tetragonal ordered Sr0.8Ca0.2S (I4/mmm)
functional: r2SCAN
volume: 26.8 Å³/atom

KCaSbCl6 (P312)
functional: PBEsol
volume: 31.1 Å³/atom